- AgCd₂InSe₄ (I4̄2m, No. 121), Ag-on-Cd antisite (Ag_Cd), in the growth limit that most favours this defect: r2SCAN+rVV10 with HSE06 band edges formation energy with Fermi level in mid gap 0.51 eV
- pre-perovskite PbTiO3 (I4/m), O vacancy, site 8h at 0.26 0.55 0: r2SCAN with HSE06 band edges zero phonon line (hole capture at charge +1) 2.72 eV, relaxation energy (hole capture at charge +1) 0.79 eV, mean phonon energy (hole capture at charge +1) 54 meV, lower bound on the Huang Rhys factor (hole capture at charge +1) 14.6, classical barrier to nonradiative capture (hole capture at charge +1) 1.19 eV, emission peak if radiative (hole capture at charge +1) 1.94 eV
- hafnium zirconate (Pc, No. 7), Mg-Y pair (Mg_Hf–Y_Zr), alloy in an ordered configuration: HSE06 binding energy (positive if they attract) (Mg_Hf(-2) + Y_Zr(-1) → Mg_Hf–Y_Zr(-3)) -0.24 eV
- Mg₂Al₂Se₅ (P3̄m1, No. 164), interstitial Al (Alᵢ), in the growth limit that most favours this defect: r2SCAN+rVV10 with HSE06 band edges (remark: further charges may be stable) formation energy with Fermi level in mid gap 1.09 eV
- strontium selenate (P2₁/c, No. 14), Ba-on-Sr substitution (Ba_Sr), reservoirs: phases into which the host would decompose: r2SCAN with HSE06 band edges (remark: further charges may be stable) formation energy with Fermi level at valence band top (charge 0) 0.35 eV
- zinc selenogallate (P4̄2m, No. 111), Se-on-Ga antisite (Se_Ga): HSE06 transition level above valence band (+1/0) 0.86 eV, transition level below conduction band (+1/0) 1.31 eV, transition level above valence band (0/-1) 1.23 eV, transition level below conduction band (0/-1) 0.94 eV
- Ba₂LaCo₂TaO₈ (P4/mmm, No. 123), (001) slab, terminated by a half layer of La over 2 O, from the bulk band edges: r2SCAN (remark: The ionisation energy lies outside the usual range, so it may be wrong) ionization potential 0.90 eV
- Ti3Al0.25Ga0.75 (P63/mmc), random alloy: r2SCAN volume 16.3 Å³ per atom
- Zr₂Pt₂GaSb (I4̄2d, No. 122), N-on-Sb substitution (N_Sb): r2SCAN with HSE06 band edges transition level above valence band (0/-1) 0.78 eV, transition level below conduction band (0/-1) 0.62 eV, transition level above valence band (-1/-2) 1.09 eV, transition level below conduction band (-1/-2) 0.31 eV, transition level above valence band (-2/-3) 1.17 eV, transition level below conduction band (-2/-3) 0.23 eV
- CaPtSi (P2₁3, No. 198), (201) slab, terminated by Pt over Pt and Si: r2SCAN surface energy 1.23 J/m²
- Co₂FeSi (Fm3̄m, No. 225), dilute limit of Sb doping: r2SCAN (remark: it replaces Si; with a chemical potential of -1.23 eV for the replaced atom) heat of solution from its element 1.23 eV
- SrCa3O4 (Pm-3m), interstitial H, in the growth that favours it most: r2SCAN with HSE06 band edges formation energy with Fermi level at valence band top (charge +1) -0.97 eV, formation energy with Fermi level at valence band top (charge -1) 5.71 eV
- Cu3V0.5As1.5O8 (P-1), random alloy: r2SCAN mixing energy 0.7 meV/atom, interaction parameter 0.025 eV per shared site, net spin moment 0.00 μB/atom, density 4.91 g/cm³, volume above Vegard's law -0.1 %
- Ba₂Cu₂FeF₁₂ (P1̄, No. 2): r2SCAN energy of formation -2.88 eV per atom
- La2WO6 (Pmn21), La vacancy, site 2a at 0 0.04 0: HSE06 (remark: further charges may be stable) transition level above valence band (+3/+2) 0.72 eV, transition level below conduction band (+3/+2) 3.62 eV, transition level above valence band (+2/+1) 1.28 eV, transition level below conduction band (+2/+1) 3.06 eV, transition level above valence band (+1/0) 1.58 eV, transition level below conduction band (+1/0) 2.76 eV
- Mg₄ZrN₄ (P1̄, No. 2), N vacancy defect (Vac_N), Wyckoff position 2i (0.02, 0.32, 0.88), at the chemical potential limit that most favours the defect: r2SCAN with HSE06 band edges (remark: further charges may be stable) formation energy with Fermi level in mid gap 0.08 eV
- CuGa3As2Se2 (P-4m2): r2SCAN with HSE06 band edges p type limit above valence band -0.10 eV, n type limit below conduction band 0.07 eV
- TbNi₂B₂C (I4/mmm, No. 139), (101) slab, terminated by a half layer of Tb over Ni: r2SCAN work function 2.57 eV
- Mn₃VCl₈ (R3̄m, No. 166): r2SCAN+U+rVV10 layer net moment 12 μB per formula unit, layer thickness between outermost nuclei 2.80 Å, layer strain when freed 0.0 %, layer spacing in the crystal 5.83 Å, shortest contact between layers 3.68 Å
- TlIn₂TaCl₈ (P1̄, No. 2): r2SCAN+rVV10 nearest neighbours (Ta–Cl) 2.33 Å, nearest neighbours (In–Cl) 2.75 Å, nearest neighbours (Tl–Cl) 3.07 Å
- cubic trimagnesium diphosphide, Mg vacancy defect (Vac_Mg), in the growth limit that most favours this defect: r2SCAN with HSE06 band edges (remark: further charges may be stable) formation energy with Fermi level at valence band top (charge +4) 1.07 eV, formation energy with Fermi level at valence band top (charge +3) 1.56 eV, formation energy with Fermi level at valence band top (charge +2) 2.15 eV, formation energy with Fermi level at valence band top (charge +1) 2.78 eV, formation energy with Fermi level at valence band top (charge 0) 3.42 eV, formation energy with Fermi level at valence band top (charge -1) 3.65 eV
- Sc2CrF8 (C2/m), (010) surface, ending in 2 F over Sc2CrF4: r2SCAN+U moment within spheres of topmost atoms (Cr) 3.13 μB
- CaCr₂Al₂₀ (Fd3̄m, No. 227), (110) slab, terminated by a half layer of CrAl over 2 Al: r2SCAN outer atoms move out from slab middle (Al) -0.29 Å, outer atoms move out from slab middle (Cr) 0.00 Å
- wurtzite beryllium monoxide, B-F pair (B_Be–F_O): r2SCAN (remark: B_Be–F_O(-3) can rearrange into a lower defect; B_Be–F_O(-4) can rearrange into a lower defect; B_Be–F_O(-4) may not be converged; B_Be–F_O can rearrange into a lower defect) transition level above valence band (-3/-4) 7.95 eV